Simulation summary

LAK on r²SCAN geometries gives a Ga atom (bonded to 4 O at 1.83 to 1.86 Å) (the higher in coupling of 2 such) in a-InGaZnO4 (low density, 5.53 g/cc) (quenched, defect-free, sample ID 4) (remark: such values missed their lab check; a learned potential made the glass) a C_Q(⁷¹Ga) of 18.0 MHz.